Crystal; Case; Functional; Remark; Result
amorphous SiO2 with free OH (rearranged, 2.8 HCl adsorbed per nm²); 1.45 nm² supercell; r2SCAN+rVV10; "a rebuilt layer, which a real surface needn't reach; from a provisional projection; one patch of a glass that a learned potential made"; "mean ICOHP of the intact back bonds to Si before the modification (surface O bonded to 1 H of the added atoms) -8.93 eV; mean ICOHP of the intact back bonds to Si after the modification (surface O bonded to 1 H of the added atoms) -9.33 eV"
OH-terminated Si(111) face (OH:Si = 1:1 in the top layer) after 2.6 OH per nm² are replaced by F; 1.15 nm² supercell; r2SCAN+rVV10; from a provisional projection; "mean ICOHP of the intact back bonds to Si before the modification (surface Si bonded to 1 F of the added atoms) -5.62 eV; mean ICOHP of the intact back bonds to Si after the modification (surface Si bonded to 1 F of the added atoms) -5.70 eV"